First-principles data

* MnZn (Pm3̄m), +2% (110) biaxial strain, out-of-plane dimension fixed: DFT (PBEsol) mean nearest-neighbor separation 2.564 Å, shortest Zn nearest-neighbour distance 2.564 Å, d_max from Zn to its first coordination shell 2.597 Å
* Cu2InGaO4 (C2/m), at 7.5 GPa: DFT (PBEsol) (remark: without LO-TO splitting) highest phonon wavenumber at q = 0 (without LO–TO splitting) 720 cm-1